First-principles data

We ran r²SCAN on orthorhombic Ge1 Ni5 in Cmmm, No. 65 and found that its free-carrier plasma frequency is 4.39 eV, its rms band velocity at the Fermi level is 3.10 ×10⁵ m/s, its ρλ is 10.1 ×10⁻¹⁶ Ω m², its lowest Drude plasma frequency is 4.04 eV, its ħω_p (max) is 4.91 eV and its product of bulk resistivity and mean free path (ρ0λ) along the optimal axis is 8.26 ×10⁻¹⁶ Ω m².
We ran r²SCAN on tetragonal Hf4 Nb1 Sc1 Si4 in P4/m, No. 83 and found that its free-carrier plasma frequency is 3.10 eV, its rms band velocity at the Fermi level is 3.24 ×10⁵ m/s, its ρλ is 18.3 ×10⁻¹⁶ Ω m², its lowest Drude plasma frequency is 3.08 eV, its ħω_p (max) is 3.12 eV and its product of bulk resistivity and mean free path (ρ0λ) along the optimal axis is 17.8 ×10⁻¹⁶ Ω m².
When monoclinic Ga1 La6 Te5 in C2/m, No. 12 is calculated with r2SCAN+rVV10, the free-carrier plasma frequency is 3.32 eV, the rms band velocity at the Fermi level is 5.41 ×10⁵ m/s, the ρλ is 24.8 ×10⁻¹⁶ Ω m², the lowest Drude plasma frequency is 3.27 eV, the ħω_p (max) is 3.36 eV and the product of bulk resistivity and mean free path (ρ0λ) along the optimal axis is 23.9 ×10⁻¹⁶ Ω m².
When Y5Sc5Si6 in Amm2 is calculated with r²SCAN, the free-carrier plasma frequency is 1.80 eV, the rms band velocity at the Fermi level is 2.16 ×10⁵ m/s, the ρλ is 36.6 ×10⁻¹⁶ Ω m², the lowest Drude plasma frequency is 1.69 eV, the ħω_p (max) is 1.88 eV and the product of bulk resistivity and mean free path (ρ0λ) along the optimal axis is 31.6 ×10⁻¹⁶ Ω m².
We ran r²SCAN on rhombohedral Ca1 La2 Ni8 Pt1 in R-3m, No. 166 and found that its free-carrier plasma frequency is 2.52 eV, its rms band velocity at the Fermi level is 2.53 ×10⁵ m/s, its ρλ is 21.2 ×10⁻¹⁶ Ω m², its lowest Drude plasma frequency is 2.13 eV, its ħω_p (max) is 2.69 eV and its product of bulk resistivity and mean free path (ρ0λ) along the optimal axis is 19.1 ×10⁻¹⁶ Ω m².
When orthorhombic Ca3 Rh2 Sb3 in Cmcm, No. 63 is calculated with r²SCAN, the free-carrier plasma frequency is 3.01 eV, the rms band velocity at the Fermi level is 4.27 ×10⁵ m/s, the ρλ is 25.5 ×10⁻¹⁶ Ω m², the lowest Drude plasma frequency is 2.33 eV, the ħω_p (max) is 4.01 eV and the product of bulk resistivity and mean free path (ρ0λ) along the optimal axis is 16.3 ×10⁻¹⁶ Ω m².
When orthorhombic Ga1 Mg3 Pt2 in Ibam, No. 72 is calculated with r²SCAN, the free-carrier plasma frequency is 5.46 eV, the rms band velocity at the Fermi level is 7.30 ×10⁵ m/s, the ρλ is 13.3 ×10⁻¹⁶ Ω m², the lowest Drude plasma frequency is 4.95 eV, the ħω_p (max) is 5.83 eV and the product of bulk resistivity and mean free path (ρ0λ) along the optimal axis is 12.2 ×10⁻¹⁶ Ω m².
When tetragonal La2 Pd2 Sb1 in P4/mbm, No. 127 is calculated with r²SCAN, the free-carrier plasma frequency is 3.16 eV, the rms band velocity at the Fermi level is 3.79 ×10⁵ m/s, the ρλ is 19.9 ×10⁻¹⁶ Ω m², the lowest Drude plasma frequency is 2.63 eV, the ħω_p (max) is 3.39 eV and the product of bulk resistivity and mean free path (ρ0λ) along the optimal axis is 16.4 ×10⁻¹⁶ Ω m².
We ran r²SCAN on cubic Ga1 Rh1 Ru1 V1 in F-43m, No. 216 and found that its free-carrier plasma frequency is 2.13 eV, its rms band velocity at the Fermi level is 1.62 ×10⁵ m/s, its ρλ is 18.5 ×10⁻¹⁶ Ω m² and its transport spin polarization is 85 %.
When orthorhombic Al1 Co1 La1 in Pnma, No. 62 is calculated with r²SCAN, the free-carrier plasma frequency is 2.42 eV, the rms band velocity at the Fermi level is 2.53 ×10⁵ m/s, the ρλ is 23.6 ×10⁻¹⁶ Ω m², the lowest Drude plasma frequency is 1.95 eV, the ħω_p (max) is 2.72 eV and the product of bulk resistivity and mean free path (ρ0λ) along the optimal axis is 19.8 ×10⁻¹⁶ Ω m².
When triclinic Pd7 Pt4 W1 in P-1, No. 2 is calculated with r²SCAN, the free-carrier plasma frequency is 3.63 eV, the rms band velocity at the Fermi level is 2.90 ×10⁵ m/s, the ρλ is 12.7 ×10⁻¹⁶ Ω m², the lowest Drude plasma frequency is 3.08 eV, the ħω_p (max) is 4.18 eV and the product of bulk resistivity and mean free path (ρ0λ) along the optimal axis is 10.4 ×10⁻¹⁶ Ω m².
When tetragonal Bi1 In2 Sn1 in P4/mmm, No. 123 is calculated with r2SCAN+rVV10, the free-carrier plasma frequency is 8.16 eV, the rms band velocity at the Fermi level is 11.9 ×10⁵ m/s, the ρλ is 9.39 ×10⁻¹⁶ Ω m², the lowest Drude plasma frequency is 8.10 eV, the ħω_p (max) is 8.19 eV and the product of bulk resistivity and mean free path (ρ0λ) along the optimal axis is 9.28 ×10⁻¹⁶ Ω m².
When Ti3VPd in Ima2 is calculated with r²SCAN, the free-carrier plasma frequency is 1.72 eV, the rms band velocity at the Fermi level is 1.55 ×10⁵ m/s, the ρλ is 28.7 ×10⁻¹⁶ Ω m², the lowest Drude plasma frequency is 1.46 eV, the ħω_p (max) is 2.07 eV and the product of bulk resistivity and mean free path (ρ0λ) along the optimal axis is 20.3 ×10⁻¹⁶ Ω m².
We ran r²SCAN on Hf4CO in P21/c and found that its free-carrier plasma frequency is 2.92 eV, its rms band velocity at the Fermi level is 4.16 ×10⁵ m/s, its ρλ is 25.3 ×10⁻¹⁶ Ω m², its lowest Drude plasma frequency is 2.39 eV, its ħω_p (max) is 3.67 eV and its product of bulk resistivity and mean free path (ρ0λ) along the optimal axis is 16.2 ×10⁻¹⁶ Ω m².
We ran r²SCAN on rhombohedral Ba1 Ni12 P6 in R-3m, No. 166 and found that its free-carrier plasma frequency is 2.24 eV, its rms band velocity at the Fermi level is 1.93 ×10⁵ m/s, its ρλ is 21.3 ×10⁻¹⁶ Ω m², its lowest Drude plasma frequency is 2.13 eV, its ħω_p (max) is 2.30 eV and its product of bulk resistivity and mean free path (ρ0λ) along the optimal axis is 20.5 ×10⁻¹⁶ Ω m².
We ran r2SCAN+U on rhombohedral Br4 F1 Pu2 in R-3m, No. 166 and found that its free-carrier plasma frequency is 0.33 eV, its rms band velocity at the Fermi level is 0.25 ×10⁵ m/s, its ρλ is 130 ×10⁻¹⁶ Ω m², its lowest Drude plasma frequency is 0.30 eV, its ħω_p (max) is 0.35 eV and its product of bulk resistivity and mean free path (ρ0λ) along the optimal axis is 125 ×10⁻¹⁶ Ω m².
When Ta5NbSn2 in P-4m2 is calculated with r²SCAN, the free-carrier plasma frequency is 3.68 eV, the rms band velocity at the Fermi level is 2.87 ×10⁵ m/s, the ρλ is 11.5 ×10⁻¹⁶ Ω m², the lowest Drude plasma frequency is 3.65 eV, the ħω_p (max) is 3.69 eV and the product of bulk resistivity and mean free path (ρ0λ) along the optimal axis is 11.3 ×10⁻¹⁶ Ω m².
When orthorhombic Ba5 Cd2 F1 Sb5 in Cmcm, No. 63 is calculated with r2SCAN+rVV10, the free-carrier plasma frequency is 0.48 eV, the rms band velocity at the Fermi level is 2.33 ×10⁵ m/s, the ρλ is 544 ×10⁻¹⁶ Ω m², the lowest Drude plasma frequency is 0.03 eV, the ħω_p (max) is 0.65 eV and the product of bulk resistivity and mean free path (ρ0λ) along the optimal axis is 322 ×10⁻¹⁶ Ω m².
We ran r²SCAN on rhombohedral Ge1 Pd2 Sr1 in R-3m, No. 166 and found that its free-carrier plasma frequency is 6.24 eV, its rms band velocity at the Fermi level is 8.23 ×10⁵ m/s, its ρλ is 11.1 ×10⁻¹⁶ Ω m², its lowest Drude plasma frequency is 2.29 eV, its ħω_p (max) is 7.48 eV and its product of bulk resistivity and mean free path (ρ0λ) along the optimal axis is 7.87 ×10⁻¹⁶ Ω m².
We ran r²SCAN on orthorhombic Ag2 B1 Se4 Sr1 in I222, No. 23 and found that its free-carrier plasma frequency is 2.23 eV, its rms band velocity at the Fermi level is 3.38 ×10⁵ m/s, its ρλ is 38.4 ×10⁻¹⁶ Ω m², its lowest Drude plasma frequency is 2.09 eV, its ħω_p (max) is 2.38 eV and its product of bulk resistivity and mean free path (ρ0λ) along the optimal axis is 33.8 ×10⁻¹⁶ Ω m².
When orthorhombic C3 Fe1 La3 in Cmcm, No. 63 is calculated with r²SCAN, the free-carrier plasma frequency is 1.66 eV, the rms band velocity at the Fermi level is 2.55 ×10⁵ m/s, the ρλ is 50.7 ×10⁻¹⁶ Ω m², the lowest Drude plasma frequency is 1.36 eV, the ħω_p (max) is 2.07 eV and the product of bulk resistivity and mean free path (ρ0λ) along the optimal axis is 34.8 ×10⁻¹⁶ Ω m².
We ran r²SCAN on Mn6FeCo in P4/mmm and found that its free-carrier plasma frequency is 2.79 eV, its rms band velocity at the Fermi level is 3.39 ×10⁵ m/s, its ρλ is 23.0 ×10⁻¹⁶ Ω m², its lowest Drude plasma frequency is 2.42 eV, its ħω_p (max) is 3.40 eV and its product of bulk resistivity and mean free path (ρ0λ) along the optimal axis is 15.5 ×10⁻¹⁶ Ω m².
We ran r²SCAN on hexagonal P1 Pt1 Sm1 in P-6m2, No. 187 and found that its free-carrier plasma frequency is 3.89 eV, its rms band velocity at the Fermi level is 5.10 ×10⁵ m/s, its ρλ is 19.0 ×10⁻¹⁶ Ω m², its lowest Drude plasma frequency is 3.69 eV, its ħω_p (max) is 3.98 eV and its product of bulk resistivity and mean free path (ρ0λ) along the optimal axis is 16.5 ×10⁻¹⁶ Ω m².
We ran r²SCAN on monoclinic Co4 Ir1 S8 in C2/m, No. 12 and found that its free-carrier plasma frequency is 0.61 eV, its rms band velocity at the Fermi level is 1.67 ×10⁵ m/s, its ρλ is 265 ×10⁻¹⁶ Ω m², its lowest Drude plasma frequency is 0.56 eV, its ħω_p (max) is 0.65 eV and its product of bulk resistivity and mean free path (ρ0λ) along the optimal axis is 241 ×10⁻¹⁶ Ω m².
When orthorhombic Ga1 O1 Sc4 Si1 in Cmcm, No. 63 is calculated with r²SCAN, the free-carrier plasma frequency is 1.74 eV, the rms band velocity at the Fermi level is 1.90 ×10⁵ m/s, the ρλ is 38.2 ×10⁻¹⁶ Ω m², the lowest Drude plasma frequency is 1.46 eV, the ħω_p (max) is 1.87 eV and the product of bulk resistivity and mean free path (ρ0λ) along the optimal axis is 31.4 ×10⁻¹⁶ Ω m².
We ran r²SCAN on tetragonal Ga4 Mn2 Ti1 in I4/mmm, No. 139 and found that its free-carrier plasma frequency is 3.59 eV, its rms band velocity at the Fermi level is 4.05 ×10⁵ m/s, its ρλ is 17.3 ×10⁻¹⁶ Ω m², its lowest Drude plasma frequency is 3.31 eV, its ħω_p (max) is 3.72 eV and its product of bulk resistivity and mean free path (ρ0λ) along the optimal axis is 17.0 ×10⁻¹⁶ Ω m².
We ran r²SCAN on tetragonal Mn3 Pd12 Si1 in P4/mmm, No. 123 and found that its free-carrier plasma frequency is 4.18 eV, its rms band velocity at the Fermi level is 3.48 ×10⁵ m/s, its ρλ is 11.7 ×10⁻¹⁶ Ω m², its lowest Drude plasma frequency is 3.94 eV, its ħω_p (max) is 4.30 eV and its product of bulk resistivity and mean free path (ρ0λ) along the optimal axis is 11.3 ×10⁻¹⁶ Ω m².
We ran r²SCAN on monoclinic ordered Sc3SiTe1.5Se0.5 in C2/m, No. 12 and found that its free-carrier plasma frequency is 3.20 eV, its rms band velocity at the Fermi level is 4.75 ×10⁵ m/s, its ρλ is 23.8 ×10⁻¹⁶ Ω m², its lowest Drude plasma frequency is 2.45 eV, its ħω_p (max) is 3.69 eV and its product of bulk resistivity and mean free path (ρ0λ) along the optimal axis is 18.6 ×10⁻¹⁶ Ω m².
We ran r²SCAN on Mg6Zn2Al in Immm and found that its free-carrier plasma frequency is 5.56 eV, its rms band velocity at the Fermi level is 8.54 ×10⁵ m/s, its ρλ is 14.4 ×10⁻¹⁶ Ω m², its lowest Drude plasma frequency is 5.20 eV, its ħω_p (max) is 5.83 eV and its product of bulk resistivity and mean free path (ρ0λ) along the optimal axis is 13.0 ×10⁻¹⁶ Ω m².
We ran r²SCAN on tetragonal La1 Sc1 Y6 in P4/mmm, No. 123 and found that its free-carrier plasma frequency is 2.29 eV, its rms band velocity at the Fermi level is 2.36 ×10⁵ m/s, its ρλ is 24.4 ×10⁻¹⁶ Ω m², its lowest Drude plasma frequency is 0.89 eV, its ħω_p (max) is 2.74 eV and its product of bulk resistivity and mean free path (ρ0λ) along the optimal axis is 17.2 ×10⁻¹⁶ Ω m².
When trigonal ordered Sr0.5Ca0.5AgBi in P-3m1, No. 164 is calculated with r2SCAN+rVV10, the free-carrier plasma frequency is 0.53 eV, the rms band velocity at the Fermi level is 3.53 ×10⁵ m/s, the ρλ is 694 ×10⁻¹⁶ Ω m², the lowest Drude plasma frequency is 0.29 eV, the ħω_p (max) is 0.61 eV and the product of bulk resistivity and mean free path (ρ0λ) along the optimal axis is 533 ×10⁻¹⁶ Ω m².
We ran r²SCAN on triclinic Pt7 Rh4 Ta1 in P-1, No. 2 and found that its free-carrier plasma frequency is 4.51 eV, its rms band velocity at the Fermi level is 3.10 ×10⁵ m/s, its ρλ is 8.32 ×10⁻¹⁶ Ω m², its lowest Drude plasma frequency is 3.78 eV, its ħω_p (max) is 5.35 eV and its product of bulk resistivity and mean free path (ρ0λ) along the optimal axis is 6.33 ×10⁻¹⁶ Ω m².